crystal; symmetry; method; result
MnPd4Zn5 intermetallic; No. 123; DFT-r2SCAN; ρλ along the worst axis 24.5 ×10⁻¹⁶ Ω m²
La3SeS2; No. 71; r2SCAN+rVV10; "unscreened intraband plasma energy 5.38 eV; smallest principal Drude plasma energy ħω_p 4.99 eV; first (lowest) plasmon energy 11.70 eV; plasmonic figure of merit −ε′/ε″ at 633 nm 1.3; percentage of solar radiation absorbed by an opaque slab 39 %; visible light transmittance of a 10 nm film 76 %"
RhAl7 intermetallic; No. 225; DFT-r2SCAN; mean atomic volume 15.1 Å³/atom
KCdICl2; No. 63; r2SCAN+rVV10; "electron density-of-states effective mass 0.42 m_e; conduction band effective density of states N_c at 300 K 6.8e+18 cm^-3; E_CB2 − E_CB1 1.79 eV; hole mass 3.0 m_e; effective hole mass for density of states calculations 6.7 m_e; effective DOS N_v (T = 300 K) 4.3e+20 cm^-3"
SrRuSn3; I4mm; DFT-r2SCAN; "color coordinate L* 76; CIELAB a* 1; color parameter b* 3; C* value in CIELAB color space 3"
BaMgP2O7; No. 14; DFT-r2SCAN; "per-atom electron population of the occupied Ba(5p) states 6.0; barycentre of the filled part of the Ba 5p band referenced to the valence band edge E_v -9.89 eV; per-atom electron population of the occupied P(3p) states 1.1; barycentre of the filled part of the P 3p band referenced to the valence band edge E_v -4.92 eV; per-atom electron population of the occupied O(2p) states 5.1; barycentre of the filled part of the O 2p band referenced to the valence band edge E_v -2.50 eV"
Sr6MgAu; Amm2; DFT-r2SCAN; saturation magnetization 0.015 T
C2H6N8O5; P-1; r2SCAN+rVV10; electron band mass 5.70 m_e